| crystal | system | theory | remark | ⁶⁹Ga isotropic hyperfine coupling [MHz] | b(⁶⁹Ga) (axial hf term, A∥ = a + 2b) [MHz] |
|---|---|---|---|---|---|
| α-gallium nitride | Fe-for-Ga substitution next to an Al-for-Ga substitution (Fe_Ga–Al_Ga), charge 0, spin 5/2, about C1 symmetry, nucleus: Ga with 4 N at 1.94 to 1.95 Å, 3.18 Å from the atom with the most spin, the lower in isotropic coupling's size of 2 such | r2SCAN on HSE06 geometries | the isotropic part lacks core polarization; in a test radical the isotropic part was over 25% off the all-electron value | 7.12 | 1.05 |